grain boundary self-diffusion along the (10-11)[1-210] symmetric tilt boundary in hcp Ti; RPBE (remark: the same calculation in r2SCAN missed its lab check); migration barrier of the Ti vacancy (along [1-210]) 0.26 eV; migration barrier of the Ti self-interstitial (along [1-210]) 0.21 eV; migration barrier of the Ti self-interstitial (along [10-1-2]) 0.68 eV